Computed values

- Ru(0001), with a quarter layer of O in hcp hollows (2×2), surface Ru atom (bonded to O and 9 Ru, and to Ti of the adsorbate; 1.2 Å below the adsorbate-free surface's top heavy atom) beside reacted TiI4 (split into ITi (on O and Ru) and 3 × I (on Ru)), coverage 0.99 per nm²: RPBE ΔSCF on r2SCAN+rVV10 geometries (remark: its lab check passed, but had no case like this; other products may be lower) Ru 3d5/2 BE (vs. EF, one-point calibration to experiment) 279.89 eV, EB(Ru 3d5/2) − EB(substrate Ru 3d5/2) -0.10 eV
- clean Mo(110) surface, Ru atom (bonded to 7 C, and to Mo of the surface) of intact adsorbed tricarbonyl(1,3-cyclohexadiene)ruthenium, coverage 0.89 per nm²: PBEsol ΔSCF on r2SCAN+rVV10 geometries (remark: its lab check passed, but had no case like this; its calibration, in a metal, may not carry over; less sure for a transition metal in a compound) Ru 3d5/2 BE (vs. EF, one-point calibration to experiment) 280.59 eV
- bare RuAl(110), surface Ru atom (bonded to 6 Al and 4 Ru, and to Si of the adsorbate; 0.1 Å below the adsorbate-free surface's top heavy atom) beside intact adsorbed SiF4, coverage 1.00 per nm²: RPBE ΔSCF on r2SCAN+rVV10 geometries (remark: its lab check passed, but had no case like this; partly dissociated, with a bond stretched by over 18%; its calibration, in a metal, may not carry over; at best metastable, as a reacted form is lower) Ru 3d5/2 BE (vs. EF, one-point calibration to experiment) 278.79 eV
- clean Rh(111) surface, Ru atom (bonded to 7 C, and to 3 Rh of the surface) of intact adsorbed Ru(EtCp)2, coverage 1.01 per nm²: PBEsol ΔSCF on r2SCAN+rVV10 geometries (remark: its lab check passed, but had no case like this; partly dissociated, with a bond stretched by over 18%; its calibration, in a metal, may not carry over; less sure for a transition metal in a compound) Ru 3d5/2 BE (vs. EF, one-point calibration to experiment) 279.86 eV